HfO2:Y,Ta (6.25 and 6.25 cat%, respectively) in the monoclinic P21/c phase, clamped to the polar phase's (001) plane at 0% biaxial strain, in its own lowest orientation, one quasi-random Hf28Y2Ta2O64 cell / r²SCAN+rVV10 (remark: not checked against measurements) / calculated VBM–CBM gap (counting any defect levels) 4.21 eV
vacancy-compensated antipolar Pbca-HfO2 (12.5 cation% La, 6.25 cation% Ti, 3.12% of O sites vacant), stress-free, one quasi-random Hf26La4Ti2O62 cell / r2SCAN (remark: not checked against measurements) / short lattice constant of the pseudocubic cell 5.080 angstrom / intermediate pseudocubic lattice constant 5.162 angstrom / max(apc, bpc, cpc) 5.255 angstrom
CrB-type YGe (Cmcm, No. 63), r2SCAN structure, axes c < a < b / HSE06 + Boltzmann transport with a constant mean free path (remark: the same calculation in r2SCAN missed its lab check; a component's sign depends on the scattering that is assumed; so anisotropic that a polycrystal's value can lie far from the mean) / ordinary Hall coefficient R0 at 295 K in a weak field parallel to a (negative for electron-like carriers) -0.060 ×10⁻¹⁰ m³/C / initial slope dρ_H/dB of the ordinary Hall resistivity for B ∥ b at 295 K (negative if electron-like) 2.18 ×10⁻¹⁰ m³/C / low-field ordinary RH (295 K, H ∥ c) 5.79 ×10⁻¹⁰ m³/C / ordinary RH at 295 K (low-field limit, directional average, negative if electron-like) 2.64 ×10⁻¹⁰ m³/C
bare, unpassivated (0001) surface of the α polymorph of Al2O3, N atom (bonded to 2 C and Si, and to Al of the surface; one of 2 alike) of intact adsorbed SiH(NMe2)3, coverage 0.73 per nm² / r²SCAN+rVV10 / N–C bond length 1.50 angstrom / N–Si bond length 1.85 angstrom / r(N_ads–Al_surf) 2.02 angstrom / height along the surface normal, measured from the adsorbate-free slab's topmost heavy atom 2.3 angstrom
gaseous V(NH2)3⁺, doublet, cation of: triamidovanadium / ωB97X-D3(BJ) / smallest vanadium–nitrogen internuclear separation (central atom to ligand) 1.783 angstrom / longest centre–ligand distance r_max(V–N) 1.791 angstrom / θ_min(N–V–N) 110 degrees / maximum bond angle θ(N-V-N) 117 degrees
amorphous Si3N4 with NH2 and NH site densities of 4.3 and 4.3 nm⁻², respectively, vs. amorphous SiO2 with an OH site density of 4.1 nm⁻², initial uptake of MoCl5 with no inhibitor, precursor at 10 Pa / transition-state theory on rev-vdW-DF2//r²SCAN+rVV10 (no better than guessing on published processes) (remark: this method missed its lab check on sticking probabilities; first steps on ideal surfaces, not a film's selectivity; one patch of a glass that a learned potential made; the slab has a lower form; this approach missed its lab check on selectivity; uptake on Si3N4 may be too high; uptake on SiO2 may be too low) / difference in log10 uptake rate between Si3N4 and SiO2 (250 °C, first minus second) 2.0 / difference in log10 uptake rate between Si3N4 and SiO2 (400 °C, first minus second) 2.0
4H-SiC (P63mc), Sn on C's site, 4H polytype, hexagonal (h) C site, neutral, 1e20 defects/cm³, averaged over directions / r²SCAN + T-matrix and Boltzmann transport (remark: this method missed its lab check) / κL (300 K, defect mass perturbation only) 157 W m-1 K-1 / lattice thermal conductivity at room temperature with defect scattering from force-constant changes only 271 W m-1 K-1
amorphous mixed oxide of indium, gallium and zinc in the atomic proportions 4:2:3, O atom (bonded to 2 In and 2 Zn; 3.70 Å from the defect) at an O vacancy holding two H (charge 0; as two H on metals; the missing O was bonded to 3 In and 1 Zn; nearest metals Zn at 2.1 Å, In at 2.2 Å, In at 2.3 Å, In at 2.5 Å and Zn at 3.1 Å) / LAK on r²SCAN geometries (remark: such values missed their lab check; a learned potential made the glass) / ¹⁷O NMR quadrupolar coupling parameter C_Q 3.05 MHz